- Ho2NiSn6 (space group Cmmm): r²SCAN bulk modulus K 71 GPa
- monoclinic potassium tin oxide K2Sn2O3 (space group No. 12): r²SCAN+rVV10 bulk modulus K 31 GPa
- trigonal YGeTe3 (space group No. 163): r²SCAN bulk modulus K 16 GPa
- hexagonal Ca3TeSe2 (space group No. 194): r²SCAN+rVV10 bulk modulus K 49 GPa
- triclinic platinum molybdenum oxide PtMo15O47 (space group No. 1): r²SCAN bulk modulus K 31 GPa
- orthorhombic Li6O2Te (space group No. 62): r²SCAN bulk modulus K 48 GPa
- La3NTe3 (space group Pnma): r²SCAN+rVV10 bulk modulus K 55 GPa
- orthorhombic Ru4Ti4Cu6LaO24 (space group No. 25): r²SCAN bulk modulus K 228 GPa
- orthorhombic strontium beryllium oxide SrBe4O5 (space group No. 35): r²SCAN bulk modulus K 116 GPa
- ScRhGe (space group P-62m): r²SCAN bulk modulus K 143 GPa
- orthorhombic ZnV2O6H2 (space group No. 62): r²SCAN bulk modulus K 102 GPa
- orthorhombic AlSi2C2N (space group No. 36): r²SCAN+rVV10 bulk modulus K 222 GPa
- hexagonal lithium bismuth selenide Li7BiSe2 (space group No. 194): r²SCAN bulk modulus K 30 GPa
- cubic hafnium germanide HfGe (space group No. 225): r²SCAN bulk modulus K 122 GPa
- tetragonal zirconium titanium telluride Zr2TiTe2 (space group No. 139): r²SCAN+rVV10 bulk modulus K 49 GPa
- orthorhombic intermetallic YNi4In (space group No. 65): r²SCAN bulk modulus K 141 GPa
- orthorhombic lanthanum gadolinium oxide LaGdO3 (space group No. 62): r²SCAN bulk modulus K 138 GPa
- monoclinic Ba7Ge4Te5 (space group No. 6): r²SCAN bulk modulus K 23 GPa
- orthorhombic V7Nd8SiO32 (space group No. 23): r²SCAN bulk modulus K 128 GPa
- monoclinic Al5GaZn3Se10S2 (space group No. 5): r²SCAN+rVV10 bulk modulus K 48 GPa
- Rh2In3Te (space group Fmm2): r²SCAN bulk modulus K 101 GPa
- Na3PO3S (space group R3c): r²SCAN bulk modulus K 43 GPa
- spinel In5AgS8: r²SCAN bulk modulus K 73 GPa
- orthorhombic WOTe7Cl5 (space group No. 54): r²SCAN+rVV10 bulk modulus K 25 GPa
- tetragonal calcium cobalt phosphide CaCo2P2 (space group No. 139): r²SCAN bulk modulus K 100 GPa
- Ag2ZnSiO4 (space group Pc): r²SCAN bulk modulus K 113 GPa
- orthorhombic Sm2Ge2O7 (space group No. 62): r²SCAN bulk modulus K 99 GPa
- triclinic Nb4Te3Br5 (space group No. 1): r²SCAN+D4 bulk modulus K 28 GPa
- monoclinic scandium cobalt silicide Sc2CoSi2 (space group No. 12): r²SCAN bulk modulus K 121 GPa
- orthorhombic magnesium cobalt gallium oxide MgCoGaO4 (space group No. 74): r²SCAN bulk modulus K 198 GPa
- La2MgMoO6 (space group P21/c): r²SCAN+U bulk modulus K 155 GPa
- trigonal tantalum tungsten boride TaWB (space group No. 156): r²SCAN bulk modulus K 264 GPa